Calculated properties

W2IrNi in Pmm2, uniaxial [100] strain of +1.5% by GGA-PBEsol => average DOS within approximately ±0.2 eV of the Fermi level 0.637 states/eV per atom, mean carrier speed at the Fermi energy 4.305 10⁵ m/s, strain energy 4.400 meV/atom, tension-positive uniaxial stress 6.873 GPa
LuZrGe in P4/nmm, cell parameters taken from ScZrGe by r²SCAN => average DOS within approximately ±0.2 eV of the Fermi level 0.565 states/eV per atom, Drude plasma energy ħω_p averaged over directions 3.299 eV, free-carrier plasma energy in the ab plane 3.677 eV, c-axis unscreened plasma energy 2.367 eV, orientationally averaged ρλ figure of merit 18.78 10⁻¹⁶ Ω m², ab-plane ρ × λ 15.57 10⁻¹⁶ Ω m²